DFT results

| compound | method | remark | harmonic free energy of adsorption at 10 Pa (200 °C) [eV] | harmonic free energy of adsorption at 10 Pa (300 °C) [eV] | harmonic free energy of adsorption at 10 Pa (400 °C) [eV] |
|---|---|---|---|---|---|
| SiH3I adsorbed on Si-terminated HfSi(210) (axes b < c < a) | r2SCAN+rVV10//rev-vdW-DF2 | the same calculation in rev-vdW-DF2 missed its lab check on binding energies; some starts fell apart, so it may be short-lived | -0.81 | -0.55 | -0.30 |